{"formula": "Pb(HCO2)(OH)", "sg": "P-1", "xc": "DFT-r2SCAN", "mean atomic volume [Å³ per atom]": 13}
{"formula": "LiRbS2Zn", "sg": "I-4m2", "xc": "DD-r2SCANH with spin-orbit coupling", "excess of the smallest direct bandgap over the fundamental bandgap at the DD-r2SCANH level [eV]": 0.00}
{"formula": "ClNTh", "sg": "P4/nmm", "xc": "r2SCAN+rVV10", "E_f [eV per atom]": -2.5}
{"formula": "Ag3As2Cs2Rb", "sg": "R-3m", "xc": "r2SCAN+rVV10", "computed Kane energy EP of the lowest direct interband transition [eV]": 0.72, "computed optical absorption edge minus bandgap [eV]": 0.26}
{"formula": "rhombohedral CuI", "sg": "R-3m", "xc": "r2SCAN+D4", "density [g/cc]": 5.97, "E_compound − E_competing phases [meV/atom]": 19, "experiment": "CuI (zincblende, F-43m): density 5.65 g/cm³"}
{"formula": "Ba3Pb5S8", "sg": "Pmm2", "xc": "r2SCAN+rVV10", "net spin moment [μB/atom]": 0.0}
{"formula": "Al5CoLi", "sg": "P4/mmm", "xc": "DFT-r2SCAN", "300 K resistivity of 8-nm-wide square nanowires calculated with the r²SCAN functional [uOhm cm]": 24.2}
{"formula": "Cl13Li4Na3Zn3", "sg": "P63", "xc": "DFT-r2SCAN", "remark": "without LO-TO splitting", "highest Γ-point phonon frequency [cm-1]": 429}
{"formula": "BiTe2Tl", "sg": "R-3m", "xc": "DFT-HSE06", "computed minimum direct energy gap [eV]": 0.68}
{"formula": "Cl12HgInY3", "sg": "Cm", "xc": "r2SCAN+rVV10", "density [g/cc]": 3.21, "E_compound − E_competing phases [meV/atom]": 52, "atomization energy per atom [eV per atom]": 4.09}
{"formula": "Ag4BrI3", "sg": "Pm-3m", "xc": "DFT-HSE06", "computed band gap [eV]": 1.4}
{"formula": "Au2ThZn2", "sg": "I4/mmm", "xc": "DFT-PBEsol", "mean atomic volume [Å³ per atom]": 20}
{"formula": "HMoO4Rb", "sg": "P1", "xc": "DFT-HSE06", "computed band gap [eV]": 4.2}
{"formula": "LaPS4", "sg": "P21/c", "xc": "r2SCAN+rVV10", "pressure derivative of the average refractive index (dn/dP) [10⁻³ per GPa]": 23.25, "largest stress-optical coefficient [per TPa]": 27.89, "largest longitudinal-mode acousto-optic figure of merit [10⁻¹⁵ s³/kg]": 53.87, "maximum Brillouin figure of merit n⁷p²/(ρv) [10⁻⁹ m² s/kg]": 1126}
{"formula": "KBi", "sg": "Pmma", "xc": "r2SCAN, for the best-conducting or the mean polarisation", "remark": "above a zero of ε1 at 0.66 eV that is too damped to count", "lowest plasmon energy for the most conductive or the average polarisation [eV]": 3.66}
{"formula": "As4Cd3Li2Si", "sg": "I-42m", "xc": "DFT-r2SCAN", "net spin moment [μB/atom]": 0.0}